First-principles data

compound, symmetry, system, functional, remark, result
Ti₅Ge₃, #193, under uniaxial strain of -1.5% in the [0001] direction, DFT-PBEsol, -, "density of states within about 0.4 eV of the Fermi level 0.700 states/eV per atom; energy relative to the unstrained cell 2.868 meV/atom; uniaxial stress, positive in tension -4.086 GPa"
Y2Ni8GaAl, Cmmm, +1% biaxial strain in the (010) plane, DFT-PBEsol, -, "density of states within about 0.4 eV of the Fermi level 0.670 states/eV per atom; energy relative to the unstrained cell 2.404 meV/atom; mean in-plane stress, positive in tension 2.762 GPa"
PdAu₃Sn₂, #12, +1.5% biaxial (001) strain at constant perpendicular cell length, DFT-PBE, -, "density of states within about 0.4 eV of the Fermi level 0.396 states/eV per atom; energy relative to the unstrained cell 4.753 meV/atom; mean in-plane stress, positive in tension 2.340 GPa"
ReMoO₆, #129, -, r2SCAN+SOC, -, density of states within about 0.4 eV of the Fermi level 0.174 states/eV per atom
MoNb₇N₈, #10, -, DFT-PBEsol, -, density of states within about 0.4 eV of the Fermi level 0.490 states/eV per atom
Sn2Si4C5Ge, Pm, -, vdW-DF-cx, -, density of states within about 0.4 eV of the Fermi level 0.095 states/eV per atom
WMo₇Ir₅Pt₃, #6, -, DFT-PBE, -, density of states within about 0.4 eV of the Fermi level 0.593 states/eV per atom
TaW₂Mo₃N₆, #156, "biaxial ε∥ = +0.75%, (112̄0) plane", DFT-PBE, -, "density of states within about 0.4 eV of the Fermi level 0.703 states/eV per atom; energy relative to the unstrained cell 1.583 meV/atom; mean in-plane stress, positive in tension 2.765 GPa"
SnWS₃Se, #46, -, DFT-PBE, -, density of states within about 0.4 eV of the Fermi level 0.384 states/eV per atom
NbWMo2Ge8, Pmmm, "+2% uniaxial strain along [100], other dimensions held", DFT (r2SCAN), -, density of states within about 0.4 eV of the Fermi level 0.262 states/eV per atom
Ti3Mo3C4Si2, P3m1, +0.8% biaxial strain in the (0001) plane, PW91, -, density of states within about 0.4 eV of the Fermi level 0.495 states/eV per atom
K₃VBi₂O₉, #123, -, DFT-PBEsol, doubtful, density of states within about 0.4 eV of the Fermi level 0.204 states/eV per atom; spin polarisation near the Fermi level -34.75 %
TiMo₂TaTe₈, #25, -, rev-vdW-DF2, -, density of states within about 0.4 eV of the Fermi level 0.470 states/eV per atom
Au₂AgInSn₄, #31, pressurized to 0.5 GPa, DFT-PBEsol, -, density of states within about 0.4 eV of the Fermi level 0.413 states/eV per atom
Co5Ni2SiGe3, P-6m2, at 6 GPa, DFT-PBE, -, density of states within about 0.4 eV of the Fermi level 0.827 states/eV per atom; spin polarisation near the Fermi level -24.37 %; largest spin moment on one atom 0.845 μB
TiVO₄, #3, -, RPBE, -, density of states within about 0.4 eV of the Fermi level 0.299 states/eV per atom; largest spin moment on one atom 0.708 μB
Hf₂Nb₂Mo₂C₅, #8, "biaxial ε∥ = -0.8%, (001) plane", DFT (LDA), -, density of states within about 0.4 eV of the Fermi level 0.353 states/eV per atom
HfW₃C₂, #194, "biaxial ε∥ = +1%, (0001) plane", LAK, -, density of states within about 0.4 eV of the Fermi level 0.677 states/eV per atom
Sb₃Te₄, #176, -, rSCAN, doubtful, density of states within about 0.4 eV of the Fermi level 0.419 states/eV per atom
NiCu, #38, -, DFT (LDA), doubtful, density of states within about 0.4 eV of the Fermi level 0.938 states/eV per atom
WSiC2, P3m1, -, DFT-PBEsol, -, density of states within about 0.4 eV of the Fermi level 0.354 states/eV per atom
Au₉HgSn₂, #5, -, DFT (LDA), -, density of states within about 0.4 eV of the Fermi level 0.288 states/eV per atom
Fe2IrPd, P4/mmm, +0.8% biaxial strain in the (001) plane, DFT-PBE, "doubtful: the average over energy may be far from the value at the Fermi level itself, and can even change the other way", density of states within about 0.4 eV of the Fermi level 0.810 states/eV per atom
W₅MoN₆, #25, under +2.25% shear between [010] and [001], LAK, -, density of states within about 0.4 eV of the Fermi level 0.442 states/eV per atom